DFT results

compound  space group  theory  calculated minimum vertical gap between the valence and conduction bands [eV]
HgZn2FeS4  P-4m2  hybrid DFT (HSE06)  2.42
RbPbF3  Pmmn  hybrid DFT (HSE06)  5.33
TaO2Cl  Pnma  hybrid DFT (HSE06)  4.20
NaYS2  R-3m  hybrid DFT (HSE06)  4.18
BaSe2  C2/c  r²SCAN+rVV10  1.11
calcite-type LuBO3  -  hybrid DFT (HSE06)  7.41
Mg4N2S  P2/m  hybrid DFT (HSE06)  0.26
KBiPtHfO6  R3  hybrid DFT (HSE06)  3.56